## Li2AgBiSe3 (space group Cc)
hybrid DFT (HSE06) results
theoretical band gap: 2.34 eV